Calculated properties

Calculations on the aqueous conversion of [MnCl3(H2O)2]⁻ (trigonal bipyramidal, sextet) to [MnCl3(H2O)3]⁻ (octahedral, sextet) (balanced by liquid water) with ωB97M-V/SMD//B3LYP-D4 with no outer waters (remark: not checked against measurements) yield a standard Gibbs free energy change at 25 °C of 13.1 kJ/mol.
With r2SCAN+rVV10, we obtain for NH3 on hydroxylated α-Al2O3 (0001) with 5.1 on-top OH and 5.1 bridging OH groups per nm² (coverage 0.73 per nm², intact) (remark: not checked against measurements; at best metastable, as a reacted form is lower in r2SCAN+rVV10; a bond of the surface opens) an adsorption energy, negative when adsorption is favourable of -1.18 eV.
With B3LYP-D4/C-PCM, we obtain for the cleavage of the Si–N bond of the silicon nitride cluster model Si(NH2)3-NHSiH3 by H3PO4 in aqueous solution (3 further explicit waters, etchant at 1 mol/L, associative path) (remark: this method missed its lab check; probably overstates the barrier, as another protonated group would leave first; ωB97M-V's Si-N barriers are far below those from measured etch rates) a free energy rise between the two structures that determine the ωB97M-V barrier (25 °C) of 41.1 kJ/mol.
Calculations on the breaking of the silicon-silicon bond in Si(SiH3)3-SiH3 (a molecular model of silicon) by the OH⁻ ion in water (3 further explicit waters, etchant at 1 mol/L, direct path with no adduct) with LC-ωPBE-D3(BJ)/SMD//B3LYP-D4 (remark: this method missed its lab check) yield a Gibbs free energy of association of the separated reactants into the reactant complex at 25 °C of 36.6 kJ/mol, a Gibbs energy change ΔG at 25 °C on going from the separate reactants to the first transition state (in which Si–O forms, Si–Si breaks and H is transferred) of 76.9 kJ/mol, a Gibbs free energy of the intermediate (bond cleaved, new group on the central atom) relative to the separated reactants at 25 °C of 60.0 kJ/mol, a G_rel of the 2nd TS (H transfer, 25 °C, reference: reactants at infinite separation) of 77.0 kJ/mol and a relative free energy of the product complex (PC) at 25 °C, with the sum of the isolated reactants set to zero of -37.8 kJ/mol.
Calculations on the complex formed between WOCl4 and CH3 prior to the gas-phase abstraction yielding WOCl3 and CH3Cl (doublet) with ωB97X-D3(BJ) yield a distance between the W and Cl atoms whose bond is broken in the reaction of 2.29 Å, a Mayer bond order for the tungsten–chlorine bond that undergoes cleavage in the reaction of 1.10, a C-Cl bond distance (bond that forms during the reaction) of 3.27 Å and a C–Cl Mayer BO (bond made in the reaction) of 0.00.
With r2SCAN+rVV10, we obtain for a free-standing (001) film of 6 cation layers cut from tetragonal (P42/nmc) Hf0.5Zr0.5O2 (indexed on a 3.6 × 3.6 × 5.2 Å cell, Hf and Zr in alternate planes, 2×1 cell, bare) (remark: not checked against measurements; it may have no barrier to the lower form; only metastable) a layer-averaged cation Bader charge (cation layer 1 from the surface, mean of top and bottom) of 2.60 e, a layer-averaged cation Bader charge (cation layer 2 from the surface, mean of top and bottom) of 2.66 e and a layer-averaged cation Bader charge (cation layer 3 from the surface, mean of top and bottom) of 2.67 e.
With PBE0-D3(BJ), we obtain for gaseous HfF4 a molecular dipole moment of 0.01 D, an energy of the highest occupied molecular orbital (HOMO) of -12.18 eV, a computed HOMO-LUMO gap (E_LUMO − E_HOMO) of 11.22 eV, a zero-point vibrational energy of 21.0 kJ/mol and a standard molar entropy at 298 K of 327 J/(mol K).
With HISS, we obtain for Si_2O≡Si dangling bond near the Si(001)/SiO2 interface (1.2 Å into the Si from interface 1, total charge 0, reaction: Si• + NH3 → Si-NH2 + H) (remark: one path at one site in one model; the released atom ends up bonded, not free; an end point may not be fully relaxed; the path dips below its end; not checked against measurements) a relative energy of the final state (zero: separated neutral dangling bond and NH3 gas molecule) of -0.12 eV.
With r2SCAN-D4//PBE0-D3(BJ), we obtain for the gas-phase reaction TaCl4I → TaCl4 + I a bond dissociation enthalpy at 298 K of 212.3 kJ/mol.
Calculations on the gas-phase dissociative ionization e⁻ + ZnMe(OiPr) → ZnMe + OiPr⁺ (rearranged) + 2 e⁻ with PBE0-D3(BJ)//ωB97X-D3(BJ) (remark: not checked against measurements) yield a thermodynamic threshold (T = 0 K) of 9.27 eV.
Calculations on Te vacancy filled by CO in a freestanding 2H-MoTe2 monolayer with dielectric-dependent range-separated hybrid r2SCAN (remark: such values missed their lab check) yield a (1+/0) CTL above the VBM of 0.19 eV, a (1+/0) CTL below the CBM of 1.71 eV, an ε(+1/0) vs. vacuum of -5.21 eV, a (0/1-) CTL above the VBM of 1.28 eV, a (0/1-) CTL below the CBM of 0.63 eV and an ε(0/-1) vs. vacuum of -4.12 eV.
With LAK on r2SCAN geometries, we obtain for an In atom (neighbours O at 2.11, 2.16, 2.19, 2.30, 2.31 and 2.33 Å; nearest metal Zn at 3.01 Å; 4.56 Å from the defect) at an O vacancy (charge +1; the missing O was bonded to 1 Ga and 2 Zn; nearest metals Zn at 1.8 Å, Ga at 1.9 Å, Zn at 2.3 Å, Zn at 3.5 Å and Zn at 3.6 Å) in a-InGaZnO (In:Ga:Zn = 1:1:4) (remark: a learned potential made the glass; this form is never the stable one in HSE06) a spin-up minus spin-down s-electron count in the atomic PAW sphere of 0.001 electrons, a p-orbital spin population in the atom's PAW sphere of 0.002 electrons and a local d spin magnetization in the PAW sphere of 0.001 electrons.
With ωB97X-D3(BJ), we obtain for gaseous Rh(CO)(CNMe)⁺ (singlet, cation of: carbonyl(methyl isocyanide)rhodium) (remark: a ground state's spin is unsure) a shortest centre–ligand Rh–C bond distance of 1.833 Å, a maximum centre-to-ligand Rh–C distance of 1.890 Å and a θ_C-Rh-C of 86 deg.
Calculations on GaN (wurtzite), Gd content 8.33% of cation sites ((0001) film at -1% biaxial strain, one quasi-random Ga44Gd4N48 cell) with r2SCAN+rVV10 yield a mean net Bader charge of Ga of 1.66 e, a mean net Bader charge of Gd of 1.90 e and a mean net Bader charge of N of -1.68 e.
With HSE06 on r2SCAN+rVV10 geometries, we obtain for antipolar orthorhombic (Pbca) ZrO2 with Nd on 6.25% of the cation sites and compensating vacancies on 1.56% of the O sites (stress-free, one quasi-random Zr30Nd2O63 cell) (remark: not checked against measurements; 4f levels left out) a highest occupied electronic level measured from that of the polar Pca2_1 structure, with energies lined up at the anions of -0.08 eV and a conduction-band offset relative to the polar Pca21 phase (anion-aligned) of 0.04 eV.
With optB88-vdW//rev-vdW-DF2, we obtain for cleavage of fluorine from surface-bound SiF3CH3, with SiF2CH3 and F both staying adsorbed, on tetragonal WSi2(112) terminated by silicon (remark: the same calculation in rev-vdW-DF2 missed its lab check) a transition-state energy relative to the adsorbed reactant of 1.03 eV and a transition-state level on the energy profile, with the gas-phase reactant as zero of 0.65 eV.
With a mean-field microkinetic model on r2SCAN+rVV10//rev-vdW-DF2 (worse than guessing on published processes), we obtain for an AB-type thermal ALD process for CoSi2 (A = Co(Me-amd)2, B = Si3H8) on CoSi2(111) with Si termination (doses: 10 Pa for 2 s then 100 Pa for 10 s, with 5 s purges, Me-amd: N,N'-dimethylacetamidinate) (remark: this model missed its lab check; growth from the precursor alone may be false; the precursor already loosens a ligand as it lands; the model has no sink for the precursor's carbon, so any that stays limits growth; the precursor may be bound too weakly, as this method favours another spin; unlimited, CVD-like growth from an endless supply of gas, with solid C favoured; the amount may depend on the film's assumed reach) a net Co GPC at 300 °C of 120 atoms/nm² and a net Si GPC at 300 °C of 240 atoms/nm².
Calculations on Cl migration by the interstitial mechanism in rhombohedral LaAlO3 [R-3c] (path: the lowest for long-range travel, charge +1) with GGA-PBEsol (remark: rough, as the host's stress is far from linear; a rival form or path lies close; depends on the cell's size; not checked against measurements) yield a migration volume (positive if pressure raises the barrier) of -0.7 Å3, a rate of change of the diffusion barrier with equibiaxial tensile strain in the (001) plane of 217 meV/%, a minimum strain derivative of the migration barrier over orientations, uniaxial stress along [100] (tensile strain positive) of -65 meV/% and a largest (most positive) strain coefficient of the migration energy among orientations, under uniaxial tension along [100] of 89 meV/%.
With PBEsol on r2SCAN+rVV10 geometries, we obtain for perovskite BaTiO3 with 2 Ga substituting for Ti and 1 O vacancy per 8 formula units (lowest arrangement found, stress-free, space group P4mm, pseudocubic axes a ≤ b ≤ c) (remark: not checked against measurements) an average Born effective charge of Ba along the a axis of 2.68 e, an average Z*bb(Ba) of 2.68 e, an avg. Ba Born effective charge (BEC, cc component) of 2.94 e, an average Born effective charge of Ti along the a axis of 6.54 e, an average Z*bb(Ti) of 6.54 e and an avg. Ti Born effective charge (BEC, cc component) of 5.47 e.
With ωB97M-V/SMD//B3LYP-D4, we obtain for the aqueous cleavage of the Si-O bond of Si(OCH3)2(CH2CH2CH3)-OCH3 by acid hydrolysis with H3O⁺ (3 further explicit waters, etchant at 1 mol/L, associative path) (remark: this method missed its lab check; probably too high, as the hydronium must stay beside the bond) a ΔE‡_elec(gas) contribution to ΔG‡ (25 °C) of -53.4 kJ/mol, an implicit solvation term in ΔG‡ (25 °C) of 62.1 kJ/mol, a zero-point energy contribution to the Gibbs free energy of activation at 25 °C of 14.7 kJ/mol, a ΔH‡_thermal (25 °C, excl. ZPE) of -3.4 kJ/mol and an entropic contribution (−TΔS‡) to the Gibbs free energy of activation at 25 °C of 63.0 kJ/mol.
Calculations on an O atom (neighbours Ga at 1.87 Å (which has 5 O), Zn at 1.92 Å (4 O), Zn at 1.98 Å (5 O); 3.32 Å from the defect) at an O vacancy (charge +1; the missing O was bonded to 1 In and 3 Zn; nearest metals In at 2.2 Å, Zn at 2.2 Å, Zn at 2.3 Å, Zn at 2.5 Å and Zn at 3.7 Å) in a-InGaZnO (In:Ga:Zn = 2:1:2) with LAK on r2SCAN geometries (remark: a learned potential made the glass; it may ionize in a larger cell; this form is never the stable one in HSE06) yield a spin-up minus spin-down s-electron count in the atomic PAW sphere of 0.005 electrons and a p-orbital spin population in the atom's PAW sphere of 0.031 electrons.
With r²SCAN, we obtain for an O vacancy (charge +1; the missing O was bonded to 3 Ga; nearest metals Ga at 1.9 Å, Ga at 2.4 Å, Ga at 3.0 Å, Ga at 3.2 Å and Ga at 3.7 Å) in amorphous Ga2O3 (remark: not checked against measurements; a learned potential made the glass; this form is never the stable one in HSE06) an overall ESR hyperfine broadening from In, Ga and H nuclei (standard deviation σ) of 156.3 mT, an rms width of the whole ESR spectrum from In, Ga and H hyperfine coupling with the dominant nucleus omitted of 4.4 mT and a fractional spin participation ratio in a supercell of approximately 180 atoms of 0.019.
Calculations on the second transition state in the aqueous cleavage of the Si-O bond of Si(OH)2F-OSi(OH)3 (a cluster model of SiO2) by HO2⁻ (keeping its O-O bond) (3 further explicit waters, etchant at 1 mol/L, associative path; at this point: Si-O breaks) with B3LYP-D4/C-PCM yield a distance between the central Si and the leaving O of 2.350 Å and an imag. freq. (abs. value) of 107 1/cm.
With a mean-field microkinetic model on RPBE//rev-vdW-DF2 (worse than guessing on published processes), we obtain for thermal ABC-type ALD of RuAl (A = RuH2(PF3)4, B = Al(CH3)3, C = H2) on Al-terminated RuAl(100) (doses: 10 Pa for 2 s then 100 Pa for 10 s then 100 Pa for 10 s, with 5 s purges) (remark: this model missed its lab check; growth from the precursor alone may be false; no growth of RuAl; that may be false, as this functional puts deposition too far uphill; the co-reactant alone keeps depositing its own metal; not yet steady) a net Al GPC at 400 °C of 0.090 atoms/nm² and a net Ru GPC at 400 °C of 0.00 atoms/nm².